LiCo2S2O2 in Cm, no. 8, (001) biaxial strain, ε = +0.8%; PBEsol (remark: doubtful); density of states within about 0.4 eV of the Fermi level: 0.574 states/eV per atom
Co3NiGe2 in Pm, no. 6, shear strain of +1.5% between the [100] and [010] directions; PBEsol; density of states within about 0.4 eV of the Fermi level: 0.941 states/eV per atom; spin polarisation near the Fermi level: -24.33 %; largest spin moment on one atom: 0.654 μB; energy relative to the unstrained cell: 0.697 meV/atom; shear stress: 1.316 GPa
HfZrTi2Si8 in Amm2; AM05; density of states within about 0.4 eV of the Fermi level: 0.273 states/eV per atom
PdCl2 (palladous chloride) in Pnnm, no. 58, in the CrCl2 lattice; revTPSS; density of states within about 0.4 eV of the Fermi level: 0.457 states/eV per atom
Ni4Ag5Sn3 in P3m1, no. 156, P = 3 GPa; PBEsol; density of states within about 0.4 eV of the Fermi level: 0.509 states/eV per atom
NbTa3O8 in C2/m, on the lattice of NbV3O8; PBEsol (remark: doubtful: the average over energy may be far from the value at the Fermi level itself, and can even change the other way); density of states within about 0.4 eV of the Fermi level: 0.421 states/eV per atom
TaSi2C3 in P3m1; LDA (remark: doubtful); density of states within about 0.4 eV of the Fermi level: 0.213 states/eV per atom
Ru5Rh in P-3m1; revPBE; density of states within about 0.4 eV of the Fermi level: 0.944 states/eV per atom
Si2GeSb4 in P21/m, no. 11; r2SCAN+D3(BJ); density of states within about 0.4 eV of the Fermi level: 0.303 states/eV per atom
W2SO9 in Cmmm; r2SCAN (remark: doubtful); density of states within about 0.4 eV of the Fermi level: 0.115 states/eV per atom
GaInN2 in C2/m, no. 12, in the ScInN2 lattice; PBE (remark: doubtful); density of states within about 0.4 eV of the Fermi level: 0.021 states/eV per atom
alpha-RhBi2, (001) biaxial strain, ε = -1.5%; LAK; density of states within about 0.4 eV of the Fermi level: 0.285 states/eV per atom
Nb3S4 in P63/m, no. 176; vdW-DF; density of states within about 0.4 eV of the Fermi level: 0.490 states/eV per atom
WMo2VS8 in Imm2, +0.75% shear strain between [001] and [010]; PBE; density of states within about 0.4 eV of the Fermi level: 0.230 states/eV per atom
Ti6NbN7 in R-3m, no. 166, -2.25% [0001] uniaxial strain; r2SCAN; density of states within about 0.4 eV of the Fermi level: 0.413 states/eV per atom
La4Ni3O10 in I4/mmm, +1.5% uniaxial strain along [001]; PBEsol; density of states within about 0.4 eV of the Fermi level: 0.236 states/eV per atom; energy relative to the unstrained cell: 1.606 meV/atom; uniaxial stress, positive in tension: 2.895 GPa
Mg2Cu in P6222, no. 180, -2% [1-100] uniaxial strain; PBEsol; density of states within about 0.4 eV of the Fermi level: 0.331 states/eV per atom; energy relative to the unstrained cell: 1.790 meV/atom; uniaxial stress, positive in tension: -1.472 GPa
Fe (elemental iron) in I4/mmm, no. 139, shear strain of +2.25% between the [100] and [001] directions; PBEsol; density of states within about 0.4 eV of the Fermi level: 1.290 states/eV per atom; largest spin moment on one atom: 1.513 μB; vs measured: unstrained Fe (γ, Fm-3m): ordered moment 0.7 μB (for Fe, neutron diffraction)
Ta3SnSe6 in P63/mcm, no. 193; PBE; density of states within about 0.4 eV of the Fermi level: 0.315 states/eV per atom
Ag2Cd in P63/mmc, no. 194; PBE; density of states within about 0.4 eV of the Fermi level: 0.318 states/eV per atom
Al4HfZrC5 in R3m, no. 160, under biaxial strain of +2.4% in the (0001) plane, other dimensions fixed; vdW-DF2; density of states within about 0.4 eV of the Fermi level: 0.152 states/eV per atom
HfTa5N6 in P-6m2, no. 187; PBEsol; density of states within about 0.4 eV of the Fermi level: 0.201 states/eV per atom
Ta3AlC2 MAX phase; PBE; density of states within about 0.4 eV of the Fermi level: 0.204 states/eV per atom
HfTa3O8 in R-3, no. 148, P = 3 GPa; PBE; density of states within about 0.4 eV of the Fermi level: 0.652 states/eV per atom